Formula, System, Functional, Remark, Result
vacuum-separated ZrO2 (101) slab containing 8 cation planes and constructed from the non-centrosymmetric orthorhombic structure (space group Pca2_1), "polar axis c, with 1 × (3 O replaced by 2 N) on each face per 37 Å² cell, faces named by its polarization as cut", r2SCAN on r2SCAN+rVV10 geometries, "not checked against measurements; the film left that phase as it relaxed, and what it became depends on the search", "excess energy normalised to surface area, averaged over both sides, taking the crystal and free NH3 and H2O at 0 K as zero 3.650 J/m^2; relative energy (references: monoclinic P21/c bulk, free NH3 and free H2O, 0 K) 1105.9 meV per cation; oxygen-to-nitrogen exchange reaction energy of the bare film with NH3, evolving H2O, per 3 O replaced by 2 N (negative when favoured) 4.047 eV; vacuum level on the side the polarization points toward minus that on the opposite side -0.05 eV"
"t-Hf0.5Zr0.5O2 (001) slab in vacuum (P42/nmc, 8 cation layers)", "indexed on a 3.6 × 3.6 × 5.2 Å cell, Hf and Zr in alternate planes, in-plane lattice relaxed, with areas as cut, bare", one-shot HSE06 on r2SCAN+rVV10 orbitals and geometries, "not checked against measurements; the film left that phase as it relaxed, and what it became depends on the search", slab energy in excess of the bulk crystal divided by the total area of both surfaces 0.804 J/m^2; excess energy over the monoclinic bulk crystal (space group P21/c) 286.4 meV per cation